First-principles data

amorphous InGaZnO4 generated with a cooling rate of 270 K/ps, Ga atom (bonded to 4 O; 3.20 Å from the defect) at interstitial H (charge -1; as H on metal; nearest metals Zn at 1.7 Å, In at 1.9 Å, Zn at 2.6 Å, Ga at 2.8 Å and Ga at 3.0 Å) | HSE06 on r2SCAN geometries (remark: such values missed their lab check; a learned potential made the glass; usually not the lowest form at this charge) | ⁷¹Ga C_Q 7.3 MHz